DFT results

## In-Ga-Zn oxide (amorphous, 1:1:2 metal atomic ratio), O atom (neighbours Ga at 1.84 Å (which has 4 O), Zn at 2.01 Å (3 O), Zn at 2.10 Å (4 O), In at 2.21 Å (6 O); 3.74 Å from the defect) at an O vacancy (charge +2; the missing O was bonded to 3 In and 1 Zn; nearest metals In at 2.1 Å, In at 2.2 Å, Zn at 2.4 Å, In at 2.8 Å and Zn at 3.5 Å), smeared by 1 eV, energy axis anchored to the peak position measured for ZnO
r²SCAN with half a core hole results
remark: not checked against measurements; a learned potential made the glass; includes a lasting rearrangement of the glass
X-ray absorption cross-section σ at O K-edge peak 1 of 3: 1.05 Mb
σ_peak (O K-edge, 2nd of 3 peaks): 1.16 Mb
photoabsorption cross-section σ at the 3rd of 3 O K-edge peaks: 0.50 Mb

## amorphous In-Ga-Zn oxide (In:Ga:Zn = 1:2:1), O atom (neighbours Ga at 1.85 Å (which has 4 O), Zn at 1.95 Å (4 O), In at 2.09 Å (4 O); 3.35 Å from the defect) at an O vacancy (charge 0; the missing O was bonded to 1 In, 2 Ga and 1 Zn; nearest metals Ga at 1.6 Å, In at 1.6 Å, Zn at 1.9 Å, Ga at 3.2 Å and Ga at 3.2 Å), 1 eV broadening, energy scale calibrated to ZnO's measured peak
LAK with a full core hole on r²SCAN geometries results
remark: not checked against measurements; a learned potential made the glass; includes a lasting rearrangement of the glass
cross-section at the top of the only O K-edge NEXAFS peak: 1.14 Mb

## In-Ga-Zn oxide (amorphous, 1:3:6 metal atomic ratio), O atom (of a hydroxyl; neighbours Ga at 1.89 Å (which has 4 O), Zn at 2.06 Å (4 O); H at 0.965 Å; 0.97 Å from the defect) at interstitial H (charge +1; as a hydroxyl; nearest metals Ga at 2.4 Å, Zn at 2.6 Å, Zn at 2.7 Å, Zn at 2.8 Å and Ga at 3.2 Å), smeared by 1 eV, energy axis anchored to the peak position measured for ZnO
LAK with a full core hole on r²SCAN geometries results
remark: not checked against measurements; a learned potential made the glass
X-ray absorption cross-section σ at O K-edge peak 1 of 4: 0.96 Mb
σ_peak (O K-edge, 2nd of 4 peaks): 1.03 Mb
photoabsorption cross-section σ at the 3rd of 4 O K-edge peaks: 0.64 Mb
O K-edge absorption cross section at the 4th of 4 peaks: 0.44 Mb

## amorphous InGaZnO4 of low density (5.24 g/cm³), O atom (neighbours Ga at 1.83 Å (which has 4 O), Ga at 1.83 Å (4 O), In at 2.20 Å (6 O)), defect-free, quenched sample 3, 1 eV broadening, energy scale calibrated to ZnO's measured peak
r²SCAN with half a core hole results
remark: not checked against measurements; a learned potential made the glass
X-ray absorption cross-section σ at O K-edge peak 1 of 3: 1.18 Mb
σ_peak (O K-edge, 2nd of 3 peaks): 1.19 Mb
photoabsorption cross-section σ at the 3rd of 3 O K-edge peaks: 0.63 Mb

## In-Ga-Zn oxide (amorphous, 10:1:1 metal atomic ratio), O atom (neighbours In at 2.16 Å (which has 5 O), In at 2.18 Å (5 O), In at 2.29 Å (6 O), In at 2.32 Å (7 O)), non-defective cell, melt-quench realization 2, spectrum broadened by 1 eV, photon energies calibrated using the experimental ZnO peak
LAK with a full core hole on r²SCAN geometries results
remark: not checked against measurements; a learned potential made the glass
X-ray absorption cross-section σ at O K-edge peak 1 of 2: 1.39 Mb
σ_peak (O K-edge, 2nd of 2 peaks): 0.73 Mb

## In-Ga-Zn oxide (amorphous, 5:1:6 metal atomic ratio), O atom (neighbours Ga at 1.87 Å (which has 4 O), Zn at 2.01 Å (4 O), In at 2.09 Å (5 O); 2.37 Å from the defect) at an O vacancy (charge +2; the missing O was bonded to 2 In and 1 Zn; nearest metals Zn at 2.1 Å, In at 2.4 Å, In at 2.4 Å, Zn at 3.0 Å and In at 3.3 Å), smeared by 1 eV, energy axis anchored to the peak position measured for ZnO
r²SCAN with a full core hole results
remark: not checked against measurements; a learned potential made the glass; includes a lasting rearrangement of the glass
X-ray absorption cross-section σ at O K-edge peak 1 of 3: 0.77 Mb
σ_peak (O K-edge, 2nd of 3 peaks): 1.11 Mb
photoabsorption cross-section σ at the 3rd of 3 O K-edge peaks: 0.44 Mb

## In-Ga-Zn oxide (amorphous, 2:1:2 metal atomic ratio), O atom (neighbours Zn at 1.95 Å (which has 4 O), Zn at 1.96 Å (4 O), In at 2.16 Å (6 O), In at 2.51 Å (5 O)), non-defective cell, melt-quench realization 3, spectrum broadened by 1 eV, photon energies calibrated using the experimental ZnO peak
r²SCAN with half a core hole results
remark: not checked against measurements; a learned potential made the glass
X-ray absorption cross-section σ at O K-edge peak 1 of 4: 1.02 Mb
σ_peak (O K-edge, 2nd of 4 peaks): 0.89 Mb
photoabsorption cross-section σ at the 3rd of 4 O K-edge peaks: 0.78 Mb
O K-edge absorption cross section at the 4th of 4 peaks: 0.48 Mb

## In-Ga-Zn oxide (amorphous, 3:1:1 metal atomic ratio), O atom (neighbours Ga at 1.87 Å (which has 4 O), In at 2.13 Å (5 O), In at 2.16 Å (5 O)), non-defective cell, melt-quench realization 4, spectrum broadened by 1 eV, photon energies calibrated using the experimental ZnO peak
r²SCAN with a full core hole results
remark: not checked against measurements; a learned potential made the glass
X-ray absorption cross-section σ at O K-edge peak 1 of 3: 1.10 Mb
σ_peak (O K-edge, 2nd of 3 peaks): 0.49 Mb
photoabsorption cross-section σ at the 3rd of 3 O K-edge peaks: 0.46 Mb

## amorphous InGaO_x (In/Ga = 1/1), O atom (neighbours Ga at 1.86 Å (which has 3 O), Ga at 1.94 Å (5 O), In at 2.07 Å (7 O); 3.32 Å from the defect) at an O vacancy (charge 0; the missing O was bonded to 1 In and 2 Ga; nearest metals Ga at 1.6 Å, In at 1.6 Å, Ga at 2.7 Å, Ga at 3.0 Å and In at 3.2 Å), smeared by 1 eV, energy axis anchored to the peak position measured for ZnO
LAK with a full core hole on r²SCAN geometries results
remark: not checked against measurements; a learned potential made the glass
X-ray absorption cross-section σ at O K-edge peak 1 of 3: 0.73 Mb
σ_peak (O K-edge, 2nd of 3 peaks): 0.73 Mb
photoabsorption cross-section σ at the 3rd of 3 O K-edge peaks: 0.96 Mb

## In-Ga-Zn oxide (amorphous, 3:1:2 metal atomic ratio), O atom (neighbours Ga at 1.87 Å (which has 4 O), In at 2.17 Å (5 O), In at 2.17 Å (5 O); 2.91 Å from the defect) at an O vacancy (charge +2; the missing O was bonded to 1 In, 1 Ga and 2 Zn; nearest metals Zn at 2.3 Å, In at 2.7 Å, Zn at 2.7 Å, Ga at 2.9 Å and Ga at 3.3 Å), smeared by 1 eV, energy axis anchored to the peak position measured for ZnO
LAK with a full core hole on r²SCAN geometries results
remark: not checked against measurements; a learned potential made the glass
X-ray absorption cross-section σ at O K-edge peak 1 of 2: 1.00 Mb
σ_peak (O K-edge, 2nd of 2 peaks): 0.87 Mb

## In-Ga-Zn oxide (amorphous, 1:1:4 metal atomic ratio), O atom (neighbours Ga at 1.87 Å (which has 4 O), Zn at 2.04 Å (4 O), In at 2.18 Å (5 O), Zn at 2.23 Å (5 O)), non-defective cell, melt-quench realization 3, spectrum broadened by 1 eV, photon energies calibrated using the experimental ZnO peak
r²SCAN with half a core hole results
remark: not checked against measurements; a learned potential made the glass
X-ray absorption cross-section σ at O K-edge peak 1 of 4: 0.89 Mb
σ_peak (O K-edge, 2nd of 4 peaks): 1.23 Mb
photoabsorption cross-section σ at the 3rd of 4 O K-edge peaks: 1.28 Mb
O K-edge absorption cross section at the 4th of 4 peaks: 0.56 Mb

## a-In2O3, O atom (neighbours In at 2.14 Å (which has 6 O), In at 2.21 Å (6 O), In at 2.31 Å (6 O), In at 2.31 Å (6 O)), non-defective cell, melt-quench realization 3, spectrum broadened by 1 eV, photon energies calibrated using the experimental ZnO peak
LAK with a full core hole on r²SCAN geometries results
remark: not checked against measurements; a learned potential made the glass
X-ray absorption cross-section σ at O K-edge peak 1 of 2: 0.97 Mb
σ_peak (O K-edge, 2nd of 2 peaks): 0.94 Mb

## amorphous In-Ga-Zn oxide (In:Ga:Zn = 2:1:1), O atom (neighbours Ga at 1.91 Å (which has 4 O), Ga at 1.94 Å (4 O), Zn at 2.16 Å (4 O), In at 2.31 Å (5 O)), defect-free, quenched sample 1, 1 eV broadening, energy scale calibrated to ZnO's measured peak
LAK with a full core hole on r²SCAN geometries results
remark: not checked against measurements; a learned potential made the glass
X-ray absorption cross-section σ at O K-edge peak 1 of 3: 0.99 Mb
σ_peak (O K-edge, 2nd of 3 peaks): 0.85 Mb
photoabsorption cross-section σ at the 3rd of 3 O K-edge peaks: 0.90 Mb

## amorphous InZnO_x (In/Zn = 1/3), O atom (neighbours Zn at 1.99 Å (which has 4 O), Zn at 2.04 Å (5 O), Zn at 2.05 Å (5 O), In at 2.14 Å (5 O); 3.56 Å from the defect) at an O vacancy (charge 0; the missing O was bonded to 2 In and 2 Zn; nearest metals In at 1.7 Å, Zn at 2.3 Å, In at 2.5 Å, Zn at 2.6 Å and Zn at 3.1 Å), smeared by 1 eV, energy axis anchored to the peak position measured for ZnO
r²SCAN with half a core hole results
remark: not checked against measurements; a learned potential made the glass; it may ionize in a larger cell; includes a lasting rearrangement of the glass
cross-section at the top of the only O K-edge NEXAFS peak: 1.18 Mb

## In-Ga-Zn oxide (amorphous, 5:1:3 metal atomic ratio), O atom (neighbours Zn at 2.07 Å (which has 4 O), In at 2.13 Å (5 O), In at 2.17 Å (6 O), In at 2.18 Å (6 O)), non-defective cell, melt-quench realization 4, spectrum broadened by 1 eV, photon energies calibrated using the experimental ZnO peak
r²SCAN with a full core hole results
remark: not checked against measurements; a learned potential made the glass
X-ray absorption cross-section σ at O K-edge peak 1 of 3: 0.92 Mb
σ_peak (O K-edge, 2nd of 3 peaks): 0.83 Mb
photoabsorption cross-section σ at the 3rd of 3 O K-edge peaks: 0.71 Mb

## amorphous In-Zn oxide (In:Zn = 1:1), O atom (neighbours In at 2.01 Å (which has 5 O), In at 2.12 Å (5 O), In at 2.12 Å (6 O)), defect-free, quenched sample 4, 1 eV broadening, energy scale calibrated to ZnO's measured peak
r²SCAN with half a core hole results
remark: not checked against measurements; a learned potential made the glass
X-ray absorption cross-section σ at O K-edge peak 1 of 3: 1.17 Mb
σ_peak (O K-edge, 2nd of 3 peaks): 0.76 Mb
photoabsorption cross-section σ at the 3rd of 3 O K-edge peaks: 0.67 Mb

## In-Ga-Zn oxide (amorphous, 4:2:3 metal atomic ratio), O atom (neighbours Zn at 1.95 Å (which has 5 O), In at 2.14 Å (5 O), In at 2.26 Å (5 O), In at 2.28 Å (5 O)), non-defective cell, melt-quench realization 3, spectrum broadened by 1 eV, photon energies calibrated using the experimental ZnO peak
LAK with a full core hole on r²SCAN geometries results
remark: not checked against measurements; a learned potential made the glass
X-ray absorption cross-section σ at O K-edge peak 1 of 4: 0.96 Mb
σ_peak (O K-edge, 2nd of 4 peaks): 1.03 Mb
photoabsorption cross-section σ at the 3rd of 4 O K-edge peaks: 0.75 Mb
O K-edge absorption cross section at the 4th of 4 peaks: 0.44 Mb

## amorphous In-Ga-Zn oxide (In:Ga:Zn = 4:1:1), O atom (of a hydroxyl; neighbours In at 2.13 Å (which has 5 O), In at 2.25 Å (6 O), In at 2.53 Å (6 O); H at 0.978 Å; 0.98 Å from the defect) at interstitial H (charge +1; as a hydroxyl; nearest metals In at 2.4 Å, In at 2.6 Å, In at 2.7 Å, Zn at 2.7 Å and In at 3.1 Å), 1 eV broadening, energy scale calibrated to ZnO's measured peak
r²SCAN with a full core hole results
remark: not checked against measurements; a learned potential made the glass
X-ray absorption cross-section σ at O K-edge peak 1 of 4: 1.17 Mb
σ_peak (O K-edge, 2nd of 4 peaks): 1.04 Mb
photoabsorption cross-section σ at the 3rd of 4 O K-edge peaks: 0.62 Mb
O K-edge absorption cross section at the 4th of 4 peaks: 0.41 Mb

## In-Ga-Zn oxide (amorphous, 2:2:1 metal atomic ratio), O atom (neighbours Ga at 1.84 Å (which has 4 O), In at 2.17 Å (6 O), In at 2.22 Å (6 O)), non-defective cell, melt-quench realization 3, spectrum broadened by 1 eV, photon energies calibrated using the experimental ZnO peak
r²SCAN with a full core hole results
remark: not checked against measurements; a learned potential made the glass
X-ray absorption cross-section σ at O K-edge peak 1 of 2: 1.16 Mb
σ_peak (O K-edge, 2nd of 2 peaks): 0.85 Mb

## amorphous InGaO_x (In/Ga = 3/1), O atom (neighbours In at 2.03 Å (which has 5 O), In at 2.10 Å (6 O), In at 2.10 Å (6 O)), non-defective cell, melt-quench realization 4, spectrum broadened by 1 eV, photon energies calibrated using the experimental ZnO peak
LAK with a full core hole on r²SCAN geometries results
remark: not checked against measurements; a learned potential made the glass
X-ray absorption cross-section σ at O K-edge peak 1 of 2: 0.79 Mb
σ_peak (O K-edge, 2nd of 2 peaks): 0.93 Mb